With r²SCAN-D4/SMD//B3LYP-D4, we obtain for Mo-O bond breaking by acid hydrolysis (H<sub>3</sub>O⁺, aqueous) in the MoO<sub>2</sub>(OH)-OMoO<sub>2</sub>OH cluster model of MoO<sub>3</sub> (1 extra explicit H2O, 1 M etchant, hydrolysis) (remark: this method missed its lab check; rough, as its top isn't a saddle; the metal has fewer neighbors than in many solids, so may react far more easily than its film; the metal may hold too few waters; with so few waters the barrier may be far off; ωB97M-V's barriers on metals are below measured ones; forms with a further bridge, which can be much lower, were left out) a Gibbs free energy barrier at 25 °C (largest rise from the reactants or any preceding minimum) of 52.8 kJ/mol and a log₁₀(k<sub>TST</sub>/s⁻¹) per bond (25 °C, [etchant] = 1 M) of 3.5.

With r²SCAN+rVV10, we obtain for rhodium (111) surface, bare before adsorption, with 12.1 × 10¹⁴ S atoms/cm² adsorbed (cell area 0.75 nm²) (remark: a rebuilt layer, which a real surface needn't reach; r2SCAN+rVV10's magnetism here may be an artefact; this method missed its lab check on level shifts) an E<sub>vac</sub> − E<sub>F</sub> of 5.02 eV and a work-function difference, modified minus unmodified surface of -0.22 eV.

With r²SCAN+rVV10, we obtain for a short-circuited W(110)/HfO<sub>2</sub>(001)/W(110) capacitor with a polar Pca2_1 film (8 cation planes thick, bcc W strained to fit the film, abrupt single-domain model, polarization counted from cubic fluorite, with 1/2 O added and 1/2 H added for each outermost cation at its top interface, polarized away from the top interface, planes counted from the interface that the polarization points away from) (remark: not checked against measurements) a polar cation–anion off-centring along the film normal in cation layer 7 of 0.31 angstrom.

Calculations on the Vac<sub>Mg</sub>–Li<sub>Mg</sub> pair in rock-salt MgO (charge -1, spin 1, about C2v symmetry, nucleus: Mg with 6 O at 2.02 to 2.20 Å, 2.2 Å from the atom with the most spin, mean of 2 alike) with PBEsol on HSE06 geometries yield a C<sub>Q</sub>(²⁵Mg) of 2.72 MHz and a N↑ − N↓ in the atom's Voronoi cell of 0.008 electrons.